First-principles data

1. cubic Ca2C (Fm-3m): r2SCAN calculated band gap 0.41 eV
2. trigonal ZrHfSnSe6 (P3m1): rev-vdW-DF2 Hill shear modulus 21.41 GPa, Young's modulus (Voigt–Reuss–Hill average) 52.91 GPa, elastic stiffness c11 110.1 GPa, elastic stiffness c12 24.70 GPa, elastic stiffness c13 10.22 GPa
3. orthorhombic VMo6Cr (Cmmm): HSE06 mean density of states in a window of roughly ±0.2 eV centred on EF 0.482 states/eV per atom, Hill shear modulus 122.8 GPa, Young's modulus (Voigt–Reuss–Hill average) 320.9 GPa, Voigt-Reuss-Hill Poisson ratio ν_VRH 0.307, longitudinal sound speed in the polycrystalline material 6.758 km s⁻¹, speed of sound (shear waves, polycrystal) 3.569 km s⁻¹
4. rhombohedral NaScAg2Cl6 (R3), at 1.5 GPa: PBEsol volume 22.2 Å³ per atom
5. Ca2Ti2SnO8 (C2/m), +1.5% uniaxial strain along [001]: DD-RSH-CAM calculated band gap 6.43 eV
6. C20H8O2 (P21/c): LDA calculated lowest direct band-gap energy E_dir 1.927 eV
7. 15R-ZnS (R3m), +0.75% shear strain between [1-100] and [11-20]: WC harmonic average of the effective mass of holes over crystal directions 0.409 m0, E_strained − E_unstrained 0.116 meV atom⁻¹, shear stress 0.259 GPa [experimental value: unstrained ZnS (phase not stated): hole mass 0.58 m_e (300 K, zincblende and wurtzite not distinguished)]
8. trigonal AlGeTe3 (P-31m): N12-SX calculated lowest direct band-gap energy E_dir 1.854 eV